When FeBiO3 (space group P4mm, No. 99) ((001)-plane biaxial strain: -0.8%) is calculated with rev-vdW-DF2, the me* is 1.63 m₀.
When ordered NaBr0.75Cl0.25 (space group Pm-3m, No. 221) (pressure: 1 GPa) is calculated with PBEsol, the me* is 0.32 m₀.